First-principles data

ScHf₃C₂Se₂ (space group P3m1) was studied in r2SCAN, where its ε2^inter(0.5 eV) equals 33, its ε2^inter(0.75 eV) equals 22, its ε2^inter(1 eV) equals 16, its ε2^inter(1.25 eV) equals 17, its ε2^inter(1.5 eV) equals 19 and its ε2^inter(2 eV) equals 11.
CuZn₂ (space group C2/m) was studied in r2SCAN, where its width of the energy range where the principal components of Re ε differ in sign equals 0.00 eV and its mean interband ε″ (800–2500 nm) equals 15.
ordered InSb₀.₁₂₅As₀.₈₇₅ (space group F4̄3m) was studied in r2SCAN+rVV10, where its real relative permittivity (n² − k²) at 633 nm equals 18 and its imaginary part of the dielectric function at 633 nm equals 7.7.
Within r2SCAN, Y₅RhSe₄ (space group I4/mmm) is found to have an average atomic basin volume of yttrium from Bader analysis of 16.1 Å3, an average atomic basin volume of rhodium from Bader analysis of 33.0 Å3 and an average atomic basin volume of selenium from Bader analysis of 31.6 Å3.
K2PdICl3 (space group Amm2) was studied in HSE06, where its theoretical minimum direct band gap equals 1.81 eV, its theoretical energy gap including spin-orbit interaction equals 1.71 eV and its theoretical lowest direct bandgap including spin-orbit interaction equals 1.77 eV.
Within r2SCAN, LaIr₂Sn₂ (space group I4/mmm) is found to have an E_form of -0.61 eV per atom.
Within r2SCAN, NiPd₃Se₄ (space group P4₂/m) is found to have a mean atomic volume of 19.4 Å³ per atom.
Sr₈Bi₄H₂O (space group I4/mmm) was studied in r2SCAN+rVV10, where its mean net atomic charge of Sr from Bader analysis equals 1.39 e, its mean net atomic charge of Bi from Bader analysis equals -2.00 e, its mean net atomic charge of O from Bader analysis equals -1.55 e and its mean net atomic charge of H from Bader analysis equals -0.79 e.
NiPd₃Cu₄ (space group P4/mmm) was studied in r2SCAN, where its theoretical energy band gap equals 0.00 eV.
Within r2SCAN, Sc2Mg2Tc (space group I4/mmm) is found to have a mean net atomic charge of Sc from Bader analysis of 1.29 e, a mean net atomic charge of Mg from Bader analysis of -0.02 e and a mean net atomic charge of Tc from Bader analysis of -2.53 e.
The 193Ir Mössbauer spectrum of SrIr2Zn (space group R-3m) was studied in r2SCAN, where its δ(Ir) relative to metallic Ir equals 1.11 mm/s.
Within r2SCAN, PuPdIn (space group P6₃/mmc) is found to have a Pu 6d orbital occupancy per atom of 2.5, an occupied Pu 6d band center relative to the Fermi level of -2.67 eV, a Pu 5f orbital occupancy per atom of 5.4, an occupied Pu 5f band center relative to the Fermi level of -1.13 eV, a Pd 4d orbital occupancy per atom of 9.2 and an occupied Pd 4d band center relative to the Fermi level of -3.04 eV.